{"compound": "amorphous nickel-tungsten-nitrogen (52 at.% Ni, 36 at.% W and 12 at.% N)", "method": "r2SCAN", "remark": "a learned potential made the glass; not converged", "thermoelectric power (TEP) at 300 K [μV/K]": 1.0}
{"compound": "amorphous Sn16.9Zn12W6.3O64.8", "method": "r2SCAN+rVV10", "remark": "a learned potential made the glass", "amorphous limit of thermal conductivity (Cahill–Pohl) at 300 K [W/(m·K)]": 0.85, "high-temperature amorphous limit of thermal conductivity (Cahill–Pohl) [W/(m·K)]": 0.94, "longitudinal speed of sound [km s⁻¹]": 4.54, "vT [km s⁻¹]": 2.37}
{"compound": "amorphous SiN1.333", "system": "platinum on the silicon site", "method": "HSE06", "remark": "this method failed its lab check in oxides; a learned potential made the glass", "standard deviation of the (0/-1) charge transition level above the VBM across sites [eV]": 0.53, "standard deviation of the (-1/-2) charge transition level above the VBM across sites [eV]": 0.46, "standard deviation of the (-2/-3) charge transition level above the VBM across sites [eV]": 0.45}
{"compound": "amorphous LaAlO3", "system": "titanium on the aluminum site, averaged over sites", "method": "HSE06", "remark": "this method failed its lab check; a learned potential made the glass", "(+/0) defect level above the top of the valence band [eV]": 3.51, "(+/0) defect level below the bottom of the conduction band [eV]": 1.76, "(0/-) defect level above the top of the valence band [eV]": 4.74, "(0/-) defect level below the bottom of the conduction band [eV]": 0.52}
{"compound": "amorphous Ge14Te50Se36", "method": "r2SCAN+rVV10", "remark": "a learned potential made the glass; the alloy has partly unmixed", "density [g/cc]": 5.05}
{"compound": "amorphous Mo3W2", "method": "r2SCAN", "remark": "a learned potential made the glass", "density [g/cc]": 13.395, "mean coordination number": 12.92, "average bond length [angstrom]": 2.890, "E_form [eV/atom]": 0.364}
{"compound": "amorphous Si35.9Mg5.8O19.8N38.5", "method": "r2SCAN", "remark": "a learned potential made the glass", "static dielectric constant": 7.964}
{"compound": "amorphous germanium-arsenic-selenium (13 at.% Ge, 35 at.% As and 52 at.% Se)", "method": "r2SCAN+rVV10", "remark": "a learned potential made the glass", "Born effective charge averaged over As atoms [e]": 0.92, "Born effective charge averaged over Ge atoms [e]": 2.37, "Born effective charge averaged over Se atoms [e]": -1.21}
{"compound": "amorphous Si0.213C0.787:H (11 at.% H, 2.460 g/cm3)", "method": "r2SCAN+rVV10", "remark": "a learned potential made the glass", "vibrational specific heat (harmonic, T = 500 K) [J g⁻¹ K⁻¹]": 1.17, "vibrational specific heat (harmonic, T = 600 K) [J g⁻¹ K⁻¹]": 1.30}
{"compound": "amorphous Hf16.5Y10.3Al9.9O63.3", "method": "r2SCAN+rVV10", "remark": "a learned potential made the glass", "Born effective charge averaged over Al atoms [e]": 2.90, "Born effective charge averaged over Hf atoms [e]": 4.77, "Born effective charge averaged over O atoms [e]": -2.31, "Born effective charge averaged over Y atoms [e]": 3.81}
{"compound": "amorphous Ge45As17Se38", "method": "r2SCAN+rVV10", "remark": "a learned potential made the glass", "vibrational specific heat (harmonic, T = 100 K) [J g⁻¹ K⁻¹]": 0.223, "vibrational specific heat (harmonic, T = 150 K) [J g⁻¹ K⁻¹]": 0.271, "vibrational specific heat (harmonic, T = 200 K) [J g⁻¹ K⁻¹]": 0.294, "vibrational specific heat (harmonic, T = 250 K) [J g⁻¹ K⁻¹]": 0.306, "vibrational specific heat (harmonic, T = 300 K) [J g⁻¹ K⁻¹]": 0.313, "vibrational specific heat (harmonic, T = 400 K) [J g⁻¹ K⁻¹]": 0.321}
{"compound": "amorphous (Al0.67La0.33)2O3", "method": "r2SCAN+rVV10", "remark": "a learned potential made the glass", "Born effective charge averaged over Al atoms [e]": 2.69, "Born effective charge averaged over La atoms [e]": 3.96, "Born effective charge averaged over O atoms [e]": -2.07}